Computed values

Calculations on Ge$_2$As$_2$O (space group Cmc2$_1$, #36) with HSE06 (remark: doubtful: two programs disagree under PBEsol) yield a formation energy of -0.38 eV/atom.

With PBEsol, we obtain for Cr2MoRh9 (space group P-3m1) a formation energy of -0.15 eV/atom.

With MACE-MPA-0 (machine-learned potential), we obtain for MgNi$_3$S$_4$ (space group P$\bar{4}$3m, #215) a formation energy of -0.32 eV/atom.

Calculations on Hf$_2$SnS$_4$Se$_2$ (space group P3m1, #156) with HSE06+D3(BJ) yield a formation energy of -1.37 eV/atom.

Calculations on La$_3$SbTe$_2$ (space group Immm, #71) with PET-OMAD-S (machine-learned potential) yield a formation energy of -1.35 eV/atom.

With PET-MAD-S 1.6+D3(BJ) (machine-learned potential), we obtain for Fr$_3$HBrCl (space group C2/m, #12) a formation energy of -1.44 eV/atom.

With r2SCAN, we obtain for HgGeCl$_6$ (space group R$\bar{3}$, #148) a formation energy of -0.79 eV/atom.

Calculations on MgLa$_2$SiO$_6$ (space group I4/m, #87) with MACE-MPA-0 (machine-learned potential) yield a formation energy of -3.30 eV/atom.

With PBEsol, we obtain for NaGaO$_2$ (space group I$\bar{4}$2d, #122) a formation energy of -1.90 eV/atom.

Calculations on Ca$_3$STe$_2$ (space group I4/mmm, #139) with r2SCAN yield a formation energy of -2.03 eV/atom.

Calculations on BaAu$_2$P$_2$ (space group I4/mmm, #139) with TM (remark: doubtful: it includes the strain energy of another functional's geometry) yield a formation energy of -0.44 eV/atom.

Calculations on ScV$_2$N$_2$ (space group Immm, #71) with MACE-MPA-0 (machine-learned potential) yield a formation energy of -1.23 eV/atom.

With PET-OMAD-S+D3(BJ) (machine-learned potential), we obtain for ZnSb$_2$Se (space group R3m, #160) a formation energy of -0.15 eV/atom.

Calculations on L12 TaIr$_3$ with r2SCAN+SOC yield a formation energy of -0.74 eV/atom.

Calculations on Nb$_2$Se$_5$ (space group Fdd2, #43) with r2SCAN yield a formation energy of -0.59 eV/atom.

Calculations on SrCa2NP (space group P4/mmm) with GAM yield a formation energy of -0.43 eV/atom.

Calculations on CaSiP$_2$ (space group I$\bar{4}$2d, #122) with r2SCAN yield a formation energy of -0.80 eV/atom.

In the lab, Mo2C (phase not stated) shows a formation enthalpy of -10.9 kcal/mol (298 K). With r2SCAN, we obtain for Mo$_2$C (space group P$\bar{3}$1m, #162) a formation energy of -0.15 eV/atom.

With r2SCAN, we obtain for HgGa$_2$SeTe$_3$ (space group P1, #1) a formation energy of -0.42 eV/atom.

Calculations on CuGe2As3 (space group Cc) with r2SCAN yield a formation energy of -0.07 eV/atom.

Calculations on ScCu$_4$Cd (space group F$\bar{4}$3m, #216) with TM yield a formation energy of -0.22 eV/atom.

Experiment gives CuInTe2 (I-42d) a formation enthalpy of -107.1 kJ/mol. Calculations on CuInTe$_2$ (space group R3m, #160) with LDA (remark: doubtful: it includes the strain energy of another functional's geometry) yield a formation energy of -0.16 eV/atom.

With PET-MAD-S 1.6 (machine-learned potential), we obtain for IrPt7 (space group Fm-3m) a formation energy of 0.04 eV/atom.

Calculations on Cd$_5$Hg$_2$S$_6$Se (space group Imm2, #44) with PBEsol yield a formation energy of -0.51 eV/atom.

With r2SCAN, we obtain for MgAs$_2$O$_4$ (space group C2/m, #12) a formation energy of -1.66 eV/atom.

In experiments on Cu3Al (phase not stated), the formation enthalpy is -16.8 kcal/mol (298 K). Calculations on L12 Cu$_3$Al with LDA yield a formation energy of -0.20 eV/atom.

Calculations on Sr6Al4AsP7 (space group P1) with PBEsol yield a formation energy of -1.01 eV/atom.

Calculations on CuCdAlS$_3$ (space group Cm, #8) with r2SCAN-L (remark: doubtful: it includes the strain energy of another functional's geometry) yield a formation energy of -0.87 eV/atom.

With r2SCAN, we obtain for BiTaO$_4$ (space group Cm, #8) a formation energy of -2.34 eV/atom.

With BEEF-vdW, we obtain for MgCd$_3$SeTe$_3$ (space group Amm2, #38) a formation energy of -0.59 eV/atom.

Calculations on Mn2OsAl3 (space group P4/mmm) with MACE-MPA-0 (machine-learned potential) yield a formation energy of -0.32 eV/atom.

With GAM, we obtain for CdHg2S2Se (space group Cmc21) a formation energy of -0.17 eV/atom.